{"formula": "tetragonal ordered AlAs0.5Sb0.5", "sg": "P-4m2", "xc": "PBEsol", "remark": "without LO-TO splitting", "highest phonon wavenumber at q = 0 (without LO–TO splitting) [cm-1]": 355}